Computed values

PBEsol predicts that molybdenum on the vanadium site in Zr$_{2}$VCN$_{2}$ (space group P3m1) (1 in every 4 substituted) has a DOS within ~0.4 eV of E$_{F}$ of 0.431 states/eV per atom. HSE06 predicts that gallium on the carbon site (next to 4 Sn) in SnSi$_{3}$C (space group Imm2) (1 in every 10 substituted) has a DOS within ~0.4 eV of E$_{F}$ of 0.055 states/eV per atom. rVV10 predicts that cobalt on the niobium site (site 2 of 2) in NbSe$_{2}$ (space group P6$_{3}$/mmc) (1 in every 12 substituted) has a DOS within ~0.4 eV of E$_{F}$ of 0.672 states/eV per atom, a degree of spin polarisation around E$_{F}$ of 5.29 % and a maximum spin magnetic moment on a single atom of 0.511 Bohr magnetons. r2SCAN+rVV10 gives Cd substituting for Sn in Cu10Sn3 (space group P63/m) (1 in 6) (remark: doubtful) a DOS within ~0.4 eV of E$_{F}$ of 0.212 states/eV per atom. PBEsol gives iron on the cobalt site in TaRuCoPt (space group Pmmm) (1 in every 8 substituted) a DOS within ~0.4 eV of E$_{F}$ of 0.784 states/eV per atom, a degree of spin polarisation around E$_{F}$ of -3.21 %, a total spin magnetic moment of the cell of 1.172 Bohr magnetons and a maximum spin magnetic moment on a single atom of 1.546 Bohr magnetons. BEEF-vdW gives Al substituting for Co in CoPt3 (space group Pm-3m) (1 in 8) a DOS within ~0.4 eV of E$_{F}$ of 1.193 states/eV per atom, a degree of spin polarisation around E$_{F}$ of -40.08 %, a total spin magnetic moment of the cell of 19.43 Bohr magnetons and a maximum spin magnetic moment on a single atom of 1.932 Bohr magnetons. PBEsol gives Ag substituting for Ni in RhNi2Al3 (space group P4/mmm) (1 in 8) a DOS within ~0.4 eV of E$_{F}$ of 0.391 states/eV per atom. r2SCAN+SOC predicts that Nb$_{5}$Ru$_{6}$Pt (space group C2/m) has a DOS within ~0.4 eV of E$_{F}$ of 0.679 states/eV per atom. TASK gives neutral antisite tin on the hafnium sublattice (site 1 of 2) in Hf$_{2}$TaSnS$_{8}$ (space group P3m1) (48-atom simulation cell) (remark: doubtful: the average over energy may be far from the value at the Fermi level itself, and can even change the other way) a DOS within ~0.4 eV of E$_{F}$ of 0.161 states/eV per atom. r²SCAN predicts that a neutral N interstitial in Ti2ZnO (space group P21/m) (32-atom cell) has a DOS within ~0.4 eV of E$_{F}$ of 0.615 states/eV per atom. HSE06 gives selenium on the tellurium site (4-fold site) in Pt$_{4}$AgTe$_{8}$ (space group I$\bar{4}$m2) (1 in every 16 substituted) a DOS within ~0.4 eV of E$_{F}$ of 0.314 states/eV per atom. MS-B86bl gives iron on the manganese site in B2 MnPd (space group Pm$\bar{3}$m) (1 in every 16 substituted) a DOS within ~0.4 eV of E$_{F}$ of 0.552 states/eV per atom, a degree of spin polarisation around E$_{F}$ of 8.57 % and a maximum spin magnetic moment on a single atom of 4.148 Bohr magnetons. rev-vdW-DF2 predicts that CaPdAlGe (space group R3m) has a DOS within ~0.4 eV of E$_{F}$ of 0.476 states/eV per atom. r²SCAN predicts that a neutral gallium vacancy in Sc$_{2}$CoGa (space group P4/mmm) (32-atom simulation cell) has a DOS within ~0.4 eV of E$_{F}$ of 0.460 states/eV per atom, a degree of spin polarisation around E$_{F}$ of 18.31 %, a total spin magnetic moment of the cell of 5.816 Bohr magnetons and a maximum spin magnetic moment on a single atom of 1.521 Bohr magnetons. r²SCAN gives a neutral In-on-Ga antisite in In3GaP2Sb2 (space group R3m) (32-atom cell) a DOS within ~0.4 eV of E$_{F}$ of 0.034 states/eV per atom. LDA predicts that a neutral nitrogen vacancy in Sr$_{2}$PtNSb (space group P4/mmm) (30-atom simulation cell) has a DOS within ~0.4 eV of E$_{F}$ of 0.393 states/eV per atom. vdW-DF-C09 gives iron on the nickel site in PtNiCu$_{2}$ (space group I4/mmm) (1 in every 8 substituted) a DOS within ~0.4 eV of E$_{F}$ of 1.200 states/eV per atom, a degree of spin polarisation around E$_{F}$ of -13.79 %, a total spin magnetic moment of the cell of 4.89 Bohr magnetons and a maximum spin magnetic moment on a single atom of 3.024 Bohr magnetons. LDA predicts that zinc on the copper site in θ-CuGa$_{2}$ (1 in every 8 substituted) has a DOS within ~0.4 eV of E$_{F}$ of 0.271 states/eV per atom. LDA predicts that Ga substituting for Al in Cu7Al (space group Fm-3m) (1 in 4) has a DOS within ~0.4 eV of E$_{F}$ of 0.286 states/eV per atom. HSE06 gives neutral antisite iridium on the ruthenium sublattice in TiRuIrSn (space group I$\bar{4}$m2) (32-atom simulation cell) a DOS within ~0.4 eV of E$_{F}$ of 0.245 states/eV per atom. HSE06 gives germanium on the silicon site (next to 9 Si, 4 Ti and 1 W) in Ti$_{3}$WSi$_{8}$ (space group C222) (1 in every 16 substituted) a DOS within ~0.4 eV of E$_{F}$ of 0.268 states/eV per atom. HSE12s gives a neutral Ge vacancy (next to 6 Ge, 2 Nb, 3 Si and 3 Ti) in TiSiNbGe3 (space group C2) (36-atom cell) a DOS within ~0.4 eV of E$_{F}$ of 0.281 states/eV per atom. r2SCAN+SOC gives LaGe (space group Pnma) a DOS within ~0.4 eV of E$_{F}$ of 0.737 states/eV per atom. r²SCAN gives La$_{2}$Mn$_{3}$ZnGe$_{4}$ (space group P$\bar{4}$m2) a DOS within ~0.4 eV of E$_{F}$ of 0.441 states/eV per atom, a degree of spin polarisation around E$_{F}$ of -40.71 % and a maximum spin magnetic moment on a single atom of 3.900 Bohr magnetons.